DFT results

## monazite-type O$_4$SeSr, (001) slab, 10.4-Å-thick slab
HSE12s results
remark: doubtful: it includes the strain energy of another functional's geometry
surface energy: 0.37 J/m^2

## magnesium scandium tin oxide MgSc$_2$SnO$_6$, (10$\bar{1}$0)-oriented slab, around 9 Å in thickness, indices relative to the ordered structure's axes, outermost Sc exchanged for In
SOGGA results
E$_{vac}$ − E$_{CBM}$: 4.82 eV

## tetragonal yttrium rhodium aluminum germanide Y$_2$RhAl$_4$Ge$_2$ (I4/mmm, tetragonal), (001) slab, 9.8-Å-thick slab
HSE06 results
theoretical band gap E$_g$: 0.00 eV

## RbGaBiH (P3m1), neutral Bi vacancy, 36-atom cell
AM05 results
remark: doubtful
M$_{tot}$ per cell: 0.498 μ_B
maximum local spin moment: 0.035 μ_B

## orthorhombic HNZn$_2$ (Fddd, orthorhombic)
MS1 results
remark: doubtful: the cell isn't fully relaxed
mean atomic volume: 10.4 Å3/atom

## Sb6S4Se2Te3 (Cm)
HSE06+D3(BJ) results
theoretical E$_g$ (direct): 0.641 eV

## rhombohedral nickel selenide NiSe (R$\bar{3}$m, rhombohedral)
r²SCAN+D3(BJ) results
average DOS within approximately ±0.2 eV of the Fermi level: 0.724 states/eV per atom
mean Fermi velocity ⟨v$_F$⟩: 4.252 10⁵ m/s

## trigonal PtAg$_2$ intermetallic (P$\bar{3}$m1, trigonal), (10$\bar{1}$1) slab, 6.9-Å-thick slab
HSE06 results
theoretical band gap E$_g$: 0.00 eV